First-principles data

Calculations on Co3Bi2P2 (space group C2/m) with DFT-PBE yield a formation energy from the elements of -0.1 eV per atom.